{"compound": "tetragonal Ga2AuRh4Fe", "space_group": "P4/mmm", "method": "PBEsol+DMFT", "calculated band gap E_g [eV]": 0.00}
{"compound": "triclinic Ga2AuAgSe8", "space_group": "P-1", "method": "r²SCAN", "formation energy per atom [eV per atom]": -0.19}